DFT results

MgC2 (P4_2/mnm), +1.6% biaxial strain in the (001) plane | PET-OMAD-S (machine-learned potential) | volume 12.9 Å³/atom
IrSbTe (P213), -1% biaxial strain in the (111) plane | r2SCAN meta-GGA | volume 22.0 Å³/atom
U2Ta (P6/mmm) | GGA-PBEsol | volume 18.6 Å³/atom
Al7Sb5As2 (R3m), at 4.5 GPa | HSE06 hybrid DFT | volume 25.7 Å³/atom
Cs2KWBrCl5 (I4mm) | BEEF-vdW | volume 34.2 Å³/atom
Ti2S3Te (P3m1) | optB88-vdW | volume 21.8 Å³/atom
Zr2TiS4Se2 (P3m1), +2% uniaxial strain along [11-20] | rev-vdW-DF2 | volume 22.4 Å³/atom
CrNi3 (Pmmm), +0.5% biaxial strain in the (001) plane | PET-OMat-S (machine-learned potential) | volume 10.9 Å³/atom
MnFe2Co (I4/mmm) | SevenNet-l3i5 (machine-learned potential) | volume 11.2 Å³/atom
W5As4 (I4/m) | GGA-PBEsol | volume 16.7 Å³/atom
InAlN2 (Pmc2_1) | TPSS | volume 13.0 Å³/atom
Na2MgHgF6 (R3) | GGA-PBEsol | volume 13.7 Å³/atom